PBE0-D3(BJ)//ωB97X-D3(BJ) predicts that the gas-phase dissociative electron attachment e⁻ + Ta(NtBu)Br3 → TaBr3 + NtBu⁻ (remark: not checked against measurements; a ground state's spin is unsure) has a thermochemical threshold Eth(0 K) of 6.05 eV.
B2GP-PLYP-D3(BJ)//ωB97X-D3(BJ) predicts that dissociative ionization of gas-phase CHF2Cl by electron impact to give CHFCl⁺ + F + 2e⁻ (remark: this method's mean absolute error is over its lab check's limit) has a thermochemical threshold Eth(0 K) of 13.36 eV.
B2GP-PLYP-D3(BJ)//ωB97X-D3(BJ) predicts that the gas-phase dissociative ionization e⁻ + nPrOH → CH2CH2OH⁺ (rearranged) + CH3 + 2 e⁻ (parent molecule: 1-propanol) (remark: this method's mean absolute error is over its lab check's limit) has a thermochemical threshold Eth(0 K) of 10.06 eV.
CCSD(T)//ωB97X-D3(BJ) predicts that the gas-phase dissociative electron attachment e⁻ + TaF3(OH) → TaF2(OH)⁻ + F (remark: not checked against measurements) has a thermochemical threshold Eth(0 K) of 5.10 eV.
r²SCAN-D4//ωB97X-D3(BJ) gives the process GaHCl2(g) + e⁻ → GaHCl(g) + Cl⁺(g) + 2e⁻ (remark: not checked against measurements) a thermochemical threshold Eth(0 K) of 17.31 eV.
ωB97M-V//ωB97X-D3(BJ) gives the dipolar dissociation (DD) channel e⁻ + SiHF2I → I⁻ + [SiHF2]⁺ + e⁻ (gas phase) (remark: not checked against measurements) a thermochemical threshold Eth(0 K) of 8.68 eV.
B2GP-PLYP-D3(BJ)//ωB97X-D3(BJ) gives the gas-phase DEA reaction CBrI + e⁻ → CBr⁻ + I (remark: not checked against measurements) a thermochemical threshold Eth(0 K) of 0.53 eV.
ωB97M-V//ωB97X-D3(BJ) predicts that the gas-phase dissociative electron attachment e⁻ + BClI2 → BClI⁻ + I (remark: not checked against measurements) has a thermochemical threshold Eth(0 K) of 1.61 eV.
ωB97M-V//ωB97X-D3(BJ) predicts that the gas-phase dissociative electron attachment e⁻ + TiF(NMe2) → Ti(NMe2)⁻ + F (remark: not checked against measurements) has a thermochemical threshold Eth(0 K) of 5.73 eV.
CCSD(T)//ωB97X-D3(BJ) predicts that the gas-phase dissociative electron attachment e⁻ + BiMe2 → BiMe⁻ + CH3 (remark: not checked against measurements) has a thermochemical threshold Eth(0 K) of 0.67 eV.
ωB97M-V//ωB97X-D3(BJ) gives the gas-phase dissociative ionization e⁻ + SnEt2 → SnEt⁺ + C2H5 + 2 e⁻ (remark: not checked against measurements) a thermochemical threshold Eth(0 K) of 8.81 eV.
PBE0-D3(BJ)//ωB97X-D3(BJ) predicts that the gas-phase dissociative electron attachment e⁻ + SnF2Cl → SnF2 + Cl⁻ (remark: not checked against measurements) has a thermochemical threshold Eth(0 K) of -1.87 eV.
PBE0-D3(BJ)//ωB97X-D3(BJ) predicts that the gas-phase dissociative ionization e⁻ + BMe2(SiCl3) → BMe2⁺ + SiCl3 + 2 e⁻ (remark: not checked against measurements) has a thermochemical threshold Eth(0 K) of 9.77 eV.
CCSD(T)//ωB97X-D3(BJ) predicts that the gas-phase dissociative ionization e⁻ + isoprene → CH3C(CH2)CHCH + H⁺ + 2 e⁻ (parent molecule: 2-methyl-1,3-butadiene) has a thermochemical threshold Eth(0 K) of 18.33 eV.
B2GP-PLYP-D3(BJ)//ωB97X-D3(BJ) gives the gas-phase dissociative ionization e⁻ + SnH3(SiMe3) → SnH3⁺ + SiMe3 + 2 e⁻ (remark: not checked against measurements) a thermochemical threshold Eth(0 K) of 10.56 eV.
B2GP-PLYP-D3(BJ)//ωB97X-D3(BJ) gives the gas-phase dissociative ionization e⁻ + TiCl2(OtBu) → TiCl(OtBu)⁺ + Cl + 2 e⁻ (remark: not checked against measurements) a thermochemical threshold Eth(0 K) of 11.64 eV.